DFT results

Within DFT (r2SCAN), the Fe-Co-Ir-Pt compound FeCoIrPt [#131] is found to have a modulus of elasticity in shear of 117 GPa and a Young's modulus E of 301 GPa. MnVO3 (manganese vanadium oxide) [#2] was studied in r2SCAN+U, where its modulus of elasticity in shear equals 67 GPa and its Young's modulus E equals 177 GPa. Within r2SCAN+rVV10, ReO2 [Pbcn] is found to have a modulus of elasticity in shear of 168 GPa and a Young's modulus E of 425 GPa. Within DFT (r2SCAN), Na6BaI8 (sodium barium iodide) [#225] is found to have a modulus of elasticity in shear of 8 GPa and a Young's modulus E of 21 GPa. Within r2SCAN+rVV10, P2Se3 [P21/c] is found to have a modulus of elasticity in shear of 12 GPa and a Young's modulus E of 31 GPa. Co3MnF12 [P-1] was studied in r2SCAN+U, where its modulus of elasticity in shear equals 35 GPa and its Young's modulus E equals 77 GPa. Within DFT (r2SCAN), the Mn-Ir compound Mn2Ir [#139] is found to have a modulus of elasticity in shear of 100 GPa and a Young's modulus E of 240 GPa. Nb2Fe [Imma] was studied in DFT (r2SCAN), where its modulus of elasticity in shear equals 53 GPa and its Young's modulus E equals 143 GPa.